formula & case & method & remark & result \\
\hline
a bilayer of α-In2Se3 (fourfold side up) on α-In2Se3 (fourfold side down) sliding from AbBcA BaCcB to AbBcA CbAaC stacking & under a vertical pressure of 4 GPa, sites lettered from the bottom, anions in capitals & LDA & not checked against measurements; a layer's own planes slip at some shifts, so it may keep its form only by symmetry & lattice constant a (taken from the isolated layer and kept fixed) 3.982 Å; change in electrostatic potential difference across the slab (vacuum above minus vacuum below) -145.8 mV; reversible 2D polarisation P$_{⊥}$ (half the absolute change in perpendicular dipole moment per unit area) 0.645 pC/m \\
5-layer stack of BN in Ab Ca Ab Ba Ac stacking & stacking notation starts at the bottom, capitals mark anions & optB86b-vdW & not checked against measurements & lattice constant a (taken from the isolated layer and kept fixed) 2.510 Å; interlayer adhesion energy per interface 25.50 meV/Å^2; ΔV (top vacuum − bottom vacuum) 147.5 mV; 2D polarization P$_{z}$ (+z upward, normal to the layers) 1.306 pC/m \\
0°-aligned WSe$_{2}$ bilayer undergoing interlayer slip from AbA-BcB to AbA-CaC stacking & stacking notation starts at the bottom, capitals mark anions & rev-vdW-DF2 & not checked against measurements & lattice constant a (taken from the isolated layer and kept fixed) 3.299 Å; change in electrostatic potential difference across the slab (vacuum above minus vacuum below) 106.6 mV; reversible 2D polarisation P$_{⊥}$ (half the absolute change in perpendicular dipole moment per unit area) 0.472 pC/m; single-layer 2D elastic constant C$_{11}$ 124.9 N/m; single-layer 2D elastic constant C$_{12}$ 22.6 N/m \\
3-layer stack of GaS in AbbA BccB AbbA stacking & stacking notation starts at the bottom, capitals mark anions & r2SCAN+rVV10 & - & lattice constant a (taken from the isolated layer and kept fixed) 3.576 Å \\
bilayer of WSSe (Se-W-S from the bottom) on MoSSe (Se-Mo-S from the bottom) sliding from AbA BcB to AbA CaC stacking & stacking listed bottom to top, anions in uppercase, layers strained to a common in-plane lattice constant & optB86b-vdW & not checked against measurements & lattice parameter a 3.229 Å; change in electrostatic potential difference across the slab (vacuum above minus vacuum below) 115.1 mV; reversible 2D polarisation P$_{⊥}$ (half the absolute change in perpendicular dipole moment per unit area) 0.510 pC/m \\
mirror-symmetric WS$_{2}$/MoS$_{2}$/WS$_{2}$ trilayer in the AbA/BcB/AbA configuration & stacking listed bottom to top, anions in uppercase, layers strained to a common in-plane lattice constant & rev-vdW-DF2 & not checked against measurements & lattice parameter a 3.168 Å; interlayer adhesion energy per interface 22.64 meV/Å^2; ΔV (top vacuum − bottom vacuum) 0.0 mV; 2D polarization P$_{z}$ (+z upward, normal to the layers) 0.000 pC/m \\
a 5-layer stack of WS2 in AbA CaC AbA BcB CaC stacking & sites lettered from the bottom, anions in capitals & LDA & not checked against measurements & lattice constant a (taken from the isolated layer and kept fixed) 3.131 Å; ΔV (top vacuum − bottom vacuum) -157.0 mV; 2D polarization P$_{z}$ (+z upward, normal to the layers) -1.390 pC/m \\
4-layer stack of H-MoTe2 in AbA CaC AbA BcB stacking & stacking notation starts at the bottom, capitals mark anions & rev-vdW-DF2 & not checked against measurements & lattice constant a (taken from the isolated layer and kept fixed) 3.523 Å; interlayer adhesion energy per interface 22.77 meV/Å^2; ΔV (top vacuum − bottom vacuum) -58.5 mV; 2D polarization P$_{z}$ (+z upward, normal to the layers) -0.518 pC/m \\
bilayer SnS$_{2}$ in antiparallel alignment as it slides from the AbC AcB to the AbC BaC configuration & under 8 GPa of vertical compressive stress, atomic planes lettered upward, capitals mark anions & rev-vdW-DF2 & not checked against measurements & lattice constant a (taken from the isolated layer and kept fixed) 3.676 Å; change in electrostatic potential difference across the slab (vacuum above minus vacuum below) -195.5 mV; reversible 2D polarisation P$_{⊥}$ (half the absolute change in perpendicular dipole moment per unit area) 0.866 pC/m; single-layer 2D elastic constant C$_{11}$ 72.2 N/m; single-layer 2D elastic constant C$_{12}$ 17.1 N/m \\
5-layer stack of MoS2 in AbA BcB CaC AbA CaC stacking & stacking notation starts at the bottom, capitals mark anions & rev-vdW-DF2 & not checked against measurements & lattice constant a (taken from the isolated layer and kept fixed) 3.163 Å; interlayer adhesion energy per interface 22.66 meV/Å^2; ΔV (top vacuum − bottom vacuum) -126.2 mV; 2D polarization P$_{z}$ (+z upward, normal to the layers) -1.117 pC/m \\
bilayer of H-WSTe (S-W-Te from the bottom) on WSe2 sliding from AbA BaB to AbA CbC stacking & stacking listed bottom to top, anions in uppercase, layers strained to a common in-plane lattice constant & LDA & not checked against measurements & lattice parameter a 3.276 Å; change in electrostatic potential difference across the slab (vacuum above minus vacuum below) -43.2 mV; reversible 2D polarisation P$_{⊥}$ (half the absolute change in perpendicular dipole moment per unit area) 0.191 pC/m; sliding barrier E$_{b}$ from the AbA BaB state 27.47 meV per unit cell; activation energy per unit area for sliding away from the AbA BaB registry 2.957 meV/Å^2; energy barrier to leaving the AbA CbC stacking order by sliding 6.74 meV per unit cell \\
an α-In2Se3-type monolayer of Ga2Se3 & at +1% biaxial strain, relaxed from a polar start, fourfold metal below and sixfold above & LDA & not checked against measurements & lattice parameter a 3.773 Å; thickness from atomic positions (z$_{max}$ − z$_{min}$) 6.22 Å; height of the middle anion above the metals' mean 0.380 Å; 2D polarization P$_{z}$ (+z upward, normal to the layers) -10.51 pC/m; ΔV (vacuum above minus vacuum below) -1.187 V; mean in-plane 2D stress (positive if tensile) 1.27 N/m \\